Calculations on a Na_Cu center in stannite-type Cu₂CdSnTe₄ (1 in every 8 substituted) with HSE12s yield a calculated energy gap between occupied and unoccupied states of 0.904 eV.
With DFT-r2SCAN, we obtain for a Zr_Y center in Y₂CrAgC (P4/mmm, tetragonal) (1 in every 12 substituted) a D(E) averaged from about 0.4 eV below to about 0.4 eV above EF of 0.402 states/eV per atom, a spin polarization near EF of -4.50 %, a cell spin magnetic moment of 15.33 μB and a maximum spin magnetic moment on a single atom of 2.514 μB.